Simulation summary

spinel Co2ZnS4
functional: r2SCAN
electron effective mass m*: 0.77 m_e

MnAgCl5 [No. 9]
functional: r2SCAN+U+rVV10
electron effective mass m*: 5.50 m_e